According to a mean-field microkinetic model on optB88-vdW//rev-vdW-DF2 (worse than guessing on published processes), the Ru(DMPD)2/N2H4 thermal ALD process for Ru on Ru(0001) (doses: 10 Pa for 2 s then 100 Pa for 10 s, with 5 s purges, dmpd: 2,4-dimethylpentadienyl) (remark: this model missed its lab check; the model has no sink for the precursor's carbon, so any that stays limits growth) has a lowest temperature of the ALD window (scanned from 50 to 400 °C) of 300 °C.